Computed values

| crystal | space group | case | method | remark | substitution energy [eV] |
|---|---|---|---|---|---|
| TaHfN$_2$ | P$\bar{3}$m1 | zirconium dopant on a hafnium site, 1 of 9 replaced | r²SCAN+SOC | doubtful: it includes the strain energy of another functional's geometry | -0.16 |
| In$_4$TeSe$_2$S | Pm | lead dopant on an indium site (site 4 of 8), 1 of 16 replaced | rVV10 | - | 1.03 |